hexagonal perovskite NaBa3Ru2O9 was studied in r2SCAN (remark: not the ground state), where its maximum local spin moment equals 1.359 μ_B. Within HSE06, a neutral Te vacancy defect in a sheet of ZrTeS4 (36-atom cell) is found to have a theoretical maximum gap around the Fermi energy of 1.461 eV and a theoretical energy of the lowest unoccupied state relative to the highest occupied state of 0.130 eV. Zn incorporated on the Ni sublattice (site 2 of 5) in NbMoNi14 [P4/mmm] (1 in 28) was studied in PBEsol+DMFT, where its largest persistent d-electron local moment in the paramagnet equals 0.507 μ_B and its largest instantaneous d-shell magnetic moment equals 1.781 μ_B. Within MS-B86bl, Bi2Fe4O9 [Pbam] (remark: not the ground state; doubtful: it includes the strain energy of another functional's geometry) is found to have a ΔH_f of -1.12 eV per atom. Within HSE06, a neutral Mn vacancy defect in TiMnGaC [P-6m2] (32-atom cell) is found to have a near-Fermi-level density of states (DOS, window half-width ≈ 0.4 eV) of 0.300 states/eV per atom, a spin polarisation in the vicinity of the Fermi level of 24.17 %, a net μ_spin per cell of 17.11 μ_B and a maximum local spin moment of 3.107 μ_B. Si incorporated on the As sublattice (site 1 of 3) in SbAs3Te6 [P21/m] (1 in 12) was studied in rVV10, where its substitutional energy equals 0.41 eV. Ge incorporated on the Sn sublattice in L12 Ni3Sn [Pm-3m] (1 in 8) was studied in LDA, where its near-Fermi-level density of states (DOS, window half-width ≈ 0.4 eV) equals 0.874 states/eV per atom. A sheet of NbW4S10 [Cm] (1 layer) was studied in rev-vdW-DF2, where its near-Fermi-level density of states (DOS, window half-width ≈ 0.2 eV) equals 0.260 states/eV per atom. Within PBEsol, Fe incorporated on the Si sublattice in ilmenite-type zinc metasilicate (1 in 8) is found to have a net μ_spin per cell of 2 μ_B and a maximum local spin moment of 1.592 μ_B. Within mTASK, a (001) slab of BaCuAs [P213] (16.5 Å film) is found to have an ionisation energy of 2.28 eV. Within HSEsol, Pt5Ge [C2/m] is found to have a theoretical bandgap energy of 0.00 eV. CdZnSnPbAs4 [I-4] was studied in TASK, where its theoretical bandgap energy equals 0.00 eV. CaLa2RuO6 [P21/c] was studied in HSE12s, where its theoretical energy of the lowest unoccupied state relative to the highest occupied state equals 2.506 eV and its maximum local spin moment equals 1.424 μ_B. Within r2SCAN, Hf incorporated on the Ti sublattice in TiClI2 [Ama2] (1 in 8) (remark: doubtful: the cells may differ in a second way, such as a distortion that only some of them made, so their differences needn't come from the stated change) is found to have a near-Fermi-level density of states (DOS, window half-width ≈ 0.4 eV) of 0.412 states/eV per atom, a spin polarisation in the vicinity of the Fermi level of 60.57 % and a maximum local spin moment of 1.017 μ_B. A neutral vanadium antisite on the Pd site (14-fold site) in V3Pd4 [P6/mmm] (28-atom cell) was studied in PBEsol, where its near-Fermi-level density of states (DOS, window half-width ≈ 0.4 eV) equals 0.911 states/eV per atom. Within r2SCAN, a (010) slab of AgCu5 [Cmmm] (21.9 Å film) is found to have a γ_surf of 1.77 J/m². Within TASK, bismuth sulfobromide [P21/m] is found to have a direction-averaged hole mass m_h (harmonic mean) of 1.745 m0. Sr2HfS4 [Pbam] was studied in PET-MAD-S 1.6 (machine-learned potential), where its polycrystalline shear modulus in the Voigt-Reuss-Hill approximation equals 30.42 GPa, its Hill Young's modulus E_H equals 77.80 GPa, its Poisson's ratio ν_H in the Hill approximation equals 0.279, its longitudinal wave velocity of the polycrystalline aggregate equals 4.660 km/s, its polycrystalline transverse sound velocity equals 2.581 km/s and its θ_D from the mean sound velocity equals 292.6 K. W2VSe6 [Cm] was studied in rev-vdW-DF2, where its ΔH_f equals -0.59 eV per atom. A (110) slab of RhCu4Al5 [P4/m] (9.3 Å film) was studied in HSE06 (remark: doubtful: it includes the strain energy of another functional's geometry), where its γ_surf equals 1.54 J/m². Within PBEsol, neutral N in an interstitial position in Co2NiAl3 [P4/mmm] (24-atom cell, from the pure elements) is found to have an E_f of 1.41 eV. Within optB86b-vdW, a neutral Cu vacancy defect in ZrRh2Cu [Fm-3m] (32-atom cell, from the pure elements) (remark: doubtful: it includes the strain energy of another functional's geometry) is found to have an E_f of 1.58 eV. A (11-20) slab of CuPt-ordered InGaSb2 (8.9 Å film) was studied in PBEsol, where its γ_surf equals 0.46 J/m². A (101) slab of Ti3Fe2Al [P4/mmm] (5.6 Å film) was studied in MS0, where its near-Fermi-level density of states (DOS, window half-width ≈ 0.2 eV) equals 0.892 states/eV per atom. Within LDA, Sr3Tl6AsP5 [Cm] (remark: doubtful: it includes the strain energy of another functional's geometry) is found to have a mixing energy relative to SrTl2As2 and SrTl2P2 in the R-3m structure of 1.103 meV per atom. Within r2SCAN+rVV10, Ga incorporated on the Cd sublattice (site 2 of 3) in MgCd3Te4 [Cm] (1 in 12) (remark: doubtful: the moment doesn't fit the electron count, so bands are partly filled on this k-mesh) is found to have a net μ_spin per cell of 0.630 μ_B and a maximum local spin moment of 0.159 μ_B. Within SevenNet-l3i5+D3(BJ) (machine-learned potential), a neutral Cd antisite on the Mg site in MgCd3Sn2O8 [Pm] (56-atom cell, from the pure elements) is found to have an E_f of 3.20 eV. Within r2SCAN, a (0001) slab of Zn6InGa8 [R-3] (9.4 Å film) (remark: doubtful: it includes the strain energy of another functional's geometry) is found to have a γ_surf of 0.49 J/m². A freestanding sheet of chromium selenide bromide [P3m1] (1 layer) was studied in HSE06 (remark: doubtful), where its ionisation energy equals 6.43 eV. Within vdW-DF3-opt2, the (001) surface of V11Mo [Immm] (12.6 Å film) is found to have a near-Fermi-level density of states (DOS, window half-width ≈ 0.2 eV) of 1.583 states/eV per atom. Within SevenNet-0 (machine-learned potential), Pb2Sn2TeS3 [P4/mmm] is found to have a C44 of 10.90 GPa, a maximum zone-centre phonon frequency ω_max of the modelled cell of 109.8 cm^-1, a Poisson's ratio ν_H in the Hill approximation of 0.320, a longitudinal wave velocity of the polycrystalline aggregate of 3.344 km/s, a polycrystalline transverse sound velocity of 1.720 km/s and a θ_D from the mean sound velocity of 188.4 K. Within HISS, a (110) film of SrMnZrN3 (about 9 Å thick (on the ordered crystal's own axes), with Ba for the outermost Sr) (remark: doubtful) is found to have a conduction band minimum below the vacuum level of 1.73 eV.